- α-zinc pyrovanadate in C2/c: r2SCAN ρ 3.95 g/cm³, E$_{hull}$ (compound itself excluded from the hull) -20 meV/atom, cohesive energy per atom 5.15 eV/atom
- Te$_2$Br$_2$Cl$_2$ in P1: r2SCAN+rVV10 ρ 4.30 g/cm³, E$_{hull}$ (compound itself excluded from the hull) 42 meV/atom, cohesive energy per atom 2.23 eV/atom
- LaNi$_2$Al$_5$ in Immm: r2SCAN ρ 4.78 g/cm³, E$_{hull}$ (compound itself excluded from the hull) -33 meV/atom, cohesive energy per atom 4.54 eV/atom, DOS(E$_F$) 0.31 per eV per atom
- La2CuFeO6 in P21/c: r2SCAN ρ 6.96 g/cm³, E$_{hull}$ (compound itself excluded from the hull) -25 meV/atom, cohesive energy per atom 5.90 eV/atom
- Ba$_8$Mn$_8$O$_{23}$ in Cm: r2SCAN+U ρ 5.96 g/cm³, E$_{hull}$ (compound itself excluded from the hull) 14 meV/atom
- Al5O3N3 in Pmm2: r2SCAN ρ 3.01 g/cm³, E$_{hull}$ (compound itself excluded from the hull) 117 meV/atom, cohesive energy per atom 5.99 eV/atom
- Ti$_2$NbTl in P4/mmm: r2SCAN ρ 8.81 g/cm³, cohesive energy per atom 4.53 eV/atom, DOS(E$_F$) 0.907 per eV per atom
- Ag$_2$HgSnSe$_2$S$_2$ in C2: r2SCAN+rVV10 ρ 6.11 g/cm³, E$_{hull}$ (compound itself excluded from the hull) 29 meV/atom, cohesive energy per atom 3.04 eV/atom
- AlTiTaO$_6$ in Pc: r2SCAN ρ 6.29 g/cm³, cohesive energy per atom 6.90 eV/atom
- chalcopyrite MgSnAs$_2$: r2SCAN+rVV10 ρ 4.44 g/cm³, E$_{hull}$ (compound itself excluded from the hull) -24 meV/atom, cohesive energy per atom 3.25 eV/atom
- Ca$_2$Cu$_6$As$_5$ in I4/mmm: r2SCAN ρ 6.25 g/cm³, E$_{hull}$ (compound itself excluded from the hull) 23 meV/atom, cohesive energy per atom 3.65 eV/atom, DOS(E$_F$) 0.22 per eV per atom
- Ba$_3$Mn$_2$RuO$_9$ in C2/m: r2SCAN+U ρ 6.26 g/cm³, E$_{hull}$ (compound itself excluded from the hull) 19 meV/atom
- Ag2HgGeTe4 in I-4: r2SCAN+rVV10 ρ 6.55 g/cm³, E$_{hull}$ (compound itself excluded from the hull) 7 meV/atom, cohesive energy per atom 2.73 eV/atom
- CrAl3 in I4/mmm: r2SCAN ρ 3.75 g/cm³, E$_{hull}$ (compound itself excluded from the hull) -68 meV/atom, cohesive energy per atom 3.77 eV/atom, DOS(E$_F$) 0.27 per eV per atom
- VMn$_2$PdP$_2$ in Pmc2$_1$: r2SCAN ρ 6.64 g/cm³, E$_{hull}$ (compound itself excluded from the hull) 80 meV/atom, cohesive energy per atom 4.27 eV/atom, DOS(E$_F$) 0.24 per eV per atom
- Sc$_6$Co$_2$Ge in P$\bar{6}$2m: r2SCAN ρ 4.30 g/cm³, E$_{hull}$ (compound itself excluded from the hull) 172 meV/atom, cohesive energy per atom 4.40 eV/atom, DOS(E$_F$) 0.79 per eV per atom
- serrabrancaite (MnPO$_4$·H$_2$O): r2SCAN+U ρ 3.13 g/cm³, E$_{hull}$ (compound itself excluded from the hull) -35 meV/atom
- Ca2Al2O5 in Ima2: r2SCAN ρ 3.50 g/cm³, E$_{hull}$ (compound itself excluded from the hull) -1 meV/atom, cohesive energy per atom 6.15 eV/atom [experiment: density = 3480 kg/m³ (orthorhombic, prepared at 2500 MPa, X-ray density)]
- Ruddlesden-Popper barium orthostannate in I4/mmm: r2SCAN ρ 6.60 g/cm³, E$_{hull}$ (compound itself excluded from the hull) -30 meV/atom, cohesive energy per atom 5.28 eV/atom [experiment: Ba2SnO4 (I4/mmm): density = 6.4 g/cm³ (nanostructure, experimental, nanocrystalline powder, hydrostatic in toluene)]
- quadruple perovskite YCu$_3$Mn$_4$O$_{12}$: r2SCAN+U ρ 6.00 g/cm³, E$_{hull}$ (compound itself excluded from the hull) 6 meV/atom, DOS(E$_F$) 0.14 per eV per atom
- alpha-LiFeO2-type lithium indium oxide: r2SCAN ρ 5.86 g/cm³, E$_{hull}$ (compound itself excluded from the hull) -42 meV/atom, cohesive energy per atom 4.36 eV/atom
- GeSi$_7$ in P$\bar{4}$3m: r2SCAN ρ 2.74 g/cm³, E$_{hull}$ (compound itself excluded from the hull) 4 meV/atom, cohesive energy per atom 4.57 eV/atom
- ZnV3O7 in Pnma: r2SCAN+U ρ 4.09 g/cm³, E$_{hull}$ (compound itself excluded from the hull) 37 meV/atom
- antiperovskite Li$_3$SeF: r2SCAN ρ 3.17 g/cm³, E$_{hull}$ (compound itself excluded from the hull) 62 meV/atom, cohesive energy per atom 3.69 eV/atom